orthorhombic Al2GaP3 in Cmc21, Cmc21 configuration, 44% heteroatomic pairs by PBE+D3 -> calculated lowest direct bandgap 1.895 eV
tetragonal Si7Sn in I-42m, cell parameters taken from GeSi7 by HSE06@PBE -> calculated lowest direct bandgap 1.058 eV